First-principles data

Task: estimate the r2SCAN+rVV10 result for Zr4NbTe4 (I4/m, no. 87).
Answer: magnetic moment 0.00 μB per atom